Simulation summary

Within DFT (PBEsol), MnRhTe (space group F-43m) is found to have a formation enthalpy of -0.16 eV per atom.